Calculated properties

At the r2SCAN level, tetragonal MgHgTe₂ (No. 115) shows a V/N of 35 Å³ per atom.

At the rev-vdW-DF2 level, monoclinic MnFe₃Au₂C₂ (No. 6) (remark: doubtful: it includes the strain energy of another functional's geometry) shows a formation energy referenced to the R3̄m phases of Mn₂AuC and Fe₂AuC of -3.765 meV per atom.

According to HSE06, tetragonal AuInS₂ (No. 115) has an enthalpy of formation of -0.4 eV atom⁻¹.

According to PET-OMAD-S (machine-learned potential), KNa2AsO4 (I-42m) has an elastic tensor component C44 of 19.84 GPa, a ν (Hill average) of 0.326, a v_L (polycrystal) of 4.547 km s⁻¹, a polycrystalline shear wave velocity of 2.312 km s⁻¹ and a θ_D from the mean sound velocity of 311.3 K.

According to PBEsol, Ga2AlB2N5 (R3m) (remark: without LO-TO splitting) has a highest-frequency Γ mode without LO–TO splitting of 1171 1/cm.

At the AM05 level, monoclinic CdHgBi₂As₂ (No. 6) shows a V/N of 25 Å³ per atom.

At the rVV10 level, trigonal W₃MoS₂Se₆ (No. 156) (-0.75% biaxial strain parallel to (0001)) shows a minimum optical phonon frequency ω_min at the Γ point (imaginary modes negative) of 15.59 1/cm.

According to HSE06, tetragonal Li₂TlPO₄ (No. 121) (-1% uniaxial strain parallel to [100]) has a calculated band gap of 4.5 eV.

At the HSE06 level, tetragonal KLiCdS₂ (No. 119) shows a calculated min. direct gap of 2.963 eV.

According to mBEEF, orthorhombic Cd₄SSeTe₂ (No. 38) has a V/N of 31 Å³ per atom.

According to PBEsol, tetragonal InGa₂AsP₂ (No. 119) has an elastic tensor component C13 of 53.87 GPa, an elastic tensor component C33 of 112.7 GPa, an elastic tensor component C44 of 53.47 GPa, a ν (Hill average) of 0.260, an empirical-model Hv of 6.269 GPa and a v_L (polycrystal) of 5.175 km s⁻¹.

According to PBEsol, Ta4W3 (P6/mmm) has a bulk modulus B_0 of 244 GPa.

According to PET-OMAD-S (machine-learned potential), tetragonal Ga₄P₂AsSb (No. 121) has an enthalpy of formation of -0.3 eV atom⁻¹.

According to HSEsol, orthorhombic Ta₂PtPd (No. 65) (+1% biaxial strain parallel to (001)) has a calculated band gap of 0.0 eV.

According to PBEsol, trigonal ScGa₃Al₂ (No. 164) has a DOS within ~0.2 eV of E_F of 0.243 states/eV per atom, a modulus of rigidity (Hill average) of 45.08 GPa, a VRH Young's modulus of 114.1 GPa, an elastic tensor component C11 of 145.0 GPa, an elastic tensor component C12 of 72.52 GPa and an elastic tensor component C13 of 34.97 GPa.

According to r2SCAN, Co3Ge2 (R-3m) has a DOS within ~0.2 eV of E_F of 0.642 states/eV per atom, a spin polarization P close to the Fermi level of -18.41 % and a largest local magnetic moment (spin contribution) of 1.116 μ_B.

At the PET-OMAD-S+D3(BJ) (machine-learned potential) level, tetragonal Cs₄NaLi₃Se₄ (No. 121) shows a bulk modulus B_0 of 25 GPa.

At the HSE06+D3 level, monoclinic H₂HgF₄ (No. 12) shows a unit cell dimension a of 9.838 Å, a unit cell dimension c of 3.798 Å, a crystallographic density D_x of 5.561 g/cm3, an average nearest-neighbor distance of 1.259 Å and a conventional unit cell angle β of 96.10 °.

According to r²SCAN+SOC, monoclinic InGa₃N₃As (No. 8) has a DOS within ~0.2 eV of E_F of 0.049 states/eV per atom.

According to MACE-MPA-0+D3(BJ) (machine-learned potential), La2S2BrI (Pmm2) (remark: doubtful: it relaxed to a cell whose proportions differ from the given one's by over 8%) has a V/N of 35 Å³ per atom.

According to WC, TbSCl (P4/nmm) has a calculated band gap of 0.0 eV.

At the vdW-DF3-opt1 level, hexagonal Mg₃CuGa₂Al₃ (No. 189) shows an enthalpy of formation of -0.2 eV atom⁻¹.

At the LDA level, GeHgSe2 (R3m) (on the lattice of SnHgSe2) (remark: without LO-TO splitting) shows a highest-frequency Γ mode without LO–TO splitting of 213 1/cm.

According to r2SCAN, tetragonal CsK₃H₄ (No. 139) has an electron effective mass m* of 0.53 mₑ.

At the HSE06 level, tetragonal Li₂TlI₃ (No. 115) (at 1 GPa) shows a calculated band gap of 3.6 eV.

At the PBEsol level, cubic CuCoP (No. 216) shows a DOS within ~0.2 eV of E_F of 0.789 states/eV per atom, a Fermi-surface average of v_F of 4.558 10⁵ m/s, a modulus of rigidity (Hill average) of 61.04 GPa, a VRH Young's modulus of 165.4 GPa, an elastic tensor component C11 of 254.6 GPa and an elastic tensor component C12 of 157.4 GPa.

At the r2SCAN level, YNaSTe (R3m) shows a crystallographic density D_x of 4.046 g/cm3, an average nearest-neighbor distance of 2.947 Å, a unit cell dimension a of 4.147 Å, a unit cell dimension c of 22.45 Å and an average Na-site bond length (7 nearest neighbors) of 3.222 Å.

At the PBEsol level, tetragonal MgZnGeSe₄ (No. 82) (in the ZnCdGeSe₄ lattice) shows a calculated band gap of 1.8 eV.

At the PET-OMAD-S (machine-learned potential) level, orthorhombic Y₂ZnAl (No. 44) shows a V/N of 22 Å³ per atom.

According to HSE06, rhombohedral Cs₂TeN₂ (No. 166) has a V/N of 37 Å³ per atom.

According to MACE-MPA-0 (machine-learned potential), tetragonal Nb₅Ru₃ (No. 123) has a V/N of 16 Å³ per atom.

At the HSE06 level, HfGe (Pnma) shows a minimum optical phonon frequency ω_min at the Γ point (imaginary modes negative) of 79.93 1/cm.